Formula, Space group, Theory, Volume [Å³ per atom]
tetragonal MoWIr4Ga2, P4/mmm, PET-OMat-S (machine-learned potential), 14.7